Calculated properties

Calculations on bis(N,N'-diisopropylacetamidinato)cobalt adsorbed on amorphous Si3N4 with 4.3 NH2 and 4.3 NH per 100 Å² of surface (2.33 nm² supercell, gas pressure 10 Pa) with transition-state theory on r2SCAN+rVV10 (remark: not checked against measurements; one patch of a glass that a learned potential made; the slab has a lower form) yield a log10 of the equilibrium fractional coverage by the intact molecule, ignoring reactions (250 °C) of -4.2.
Calculations on tricarbonyl(trimethylenemethane)ruthenium adsorbed on a full inhibitor layer of acetone (bound by acetone → C3H5O* + ½ H2; 3.4 per nm²) on bare TiN(100) (1.78 nm² cell, gas at 10 Pa) with transition-state theory on optB88-vdW//r2SCAN+rVV10 (remark: not checked against measurements; its electronic state is in doubt; with estimated vibrations) yield a log10 of the equilibrium fractional coverage by the intact molecule, ignoring reactions (250 °C) of -8.6.
Calculations on the reaction C7H5O2* + H* → PhCOOH at a full inhibitor layer of benzoic acid (bound by PhCOOH + OH* → C7H5O2* + H2O; 5.0 per nm²) on non-crystalline HfO2 with 6.7 surface OH groups per square nanometer (surface cell area 1.19 nm²) with transition-state theory on rev-vdW-DF2//r2SCAN+rVV10 (remark: r2SCAN+rVV10 missed its lab check on layers' densities and losses; one patch of a glass that a learned potential made) yield a Arrhenius activation energy of the forward reaction (250 °C) of 0.70 eV, a log10 of the rate constant of the forward reaction in s⁻¹ (250 °C) of 6.9, a log10 of the reverse rate constant in s⁻¹ (250 °C) of 11.9, a Arrhenius activation energy of desorption of the gaseous product (250 °C) of 0.79 eV and a log10 of the rate constant of desorption of the gaseous product in s⁻¹ (250 °C) of 11.5.
Calculations on the reaction Hf(MeCp)2Me(OMe) → Hf(MeCp)2(OMe)* + Me* (Hf(MeCp)2Me(OMe) = methoxo(methyl)bis(methylcyclopentadienyl)hafnium) on Al2O3 (amorphous, 7.2 surface F per nm²) (surface cell area 2.22 nm²) with optB88-vdW//r2SCAN+rVV10 (remark: not checked against measurements; a structure isn't fully relaxed; one patch of a glass that a learned potential made; the slab has a lower form) yield a reaction energy (from the separated reactants to the adsorbed products) of -1.56 eV.
Calculations on the reaction Hf(NEtMe)4 → Hf(NEtMe)3* + NEtMe* (Hf(NEtMe)4 = tetrakis(ethylmethylamido)hafnium) on Mo(110), with half a layer of O in threefold hollows (2×1) (1.12 nm² cell) with r2SCAN+rVV10 (remark: crowded by its periodic images) yield a Bader charge of the reacting Mo atom at the transition state of 0.67 e, a Bader charge of the reacting O atom at the transition state of -1.24 e, a Bader charge of the reacting Hf atom at the transition state of 2.51 e and a Bader charge of the reacting N atom at the transition state of -1.18 e.
With r2SCAN+rVV10, we obtain for the reaction Ru(EtCp)2 → C14H17Ru* + H* (by C-H scission, with the H going to the surface's O; Ru(EtCp)2 = bis(ethylcyclopentadienyl)ruthenium) on W(110) + (2×1)-O(3-fold hollow) at θ = 1/2 (surface cell area 1.13 nm²) a length of the new H-O bond in the product of 1.02 Å.
Calculations on the reaction O-[C3H9Si]* + Al(iBu)3 → O-Al(iBu)2* + [C3H9Si]iBu (Al(iBu)3 = triisobutylaluminium) at a full inhibitor layer of (dimethylamino)trimethylsilane (bound by SiMe3(NMe2) + H* → SiC3H9* + C2H7N; 2.8 per nm²) on non-crystalline SiO2 with 4.1 surface OH groups per square nanometer (1.45 nm² supercell, gas pressure 10 Pa) with transition-state theory on ωB97M-V//r2SCAN+rVV10 (remark: not checked against measurements; from a constrained structure, not a true saddle; one patch of a glass that a learned potential made; the slab has a lower form; with estimated vibrations) yield a log10 of the rate constant of the reaction from the adsorbed state in s⁻¹ (250 °C) of -8.2.
Calculations on the reaction Ru(dmpd)2 → Ru(dmpd)* + dmpd* (Ru(dmpd)2 = bis(2,4-dimethylpentadienyl)ruthenium) at a full inhibitor layer of aniline (bound by aniline → C6H6N* + ½ H2; 5.4 per nm²) on clean Cu(111) surface (1.48 nm² supercell, gas pressure 10 Pa) with transition-state theory on rev-vdW-DF2//r2SCAN+rVV10 (remark: not checked against measurements; a surface atom is drawn up, over an unknown barrier; from a constrained structure, not a true saddle; the final products' energy is unknown; with estimated vibrations) yield a log10 of the net rate per site in s⁻¹, ignoring competing reactions (150 °C) of -34.7, a log10 of the net rate per site in s⁻¹, ignoring competing reactions (250 °C) of -28.2 and a log10 of the net rate per site in s⁻¹, ignoring competing reactions (350 °C) of -23.8.
Calculations on bis(ethylcyclopentadienyl)ruthenium adsorbed on a full inhibitor layer of (dimethylamino)trimethylsilane (bound by SiMe3(NMe2) → SiC3H9* + C2H6N*; 1.1 per nm²) on Ru(0001)-(2×2)-O (0.25 ML, hcp sites) (surface cell area 1.76 nm²) with r2SCAN+rVV10 (remark: not checked against measurements) yield a molecular adsorption energy (negative if bound) of -1.00 eV.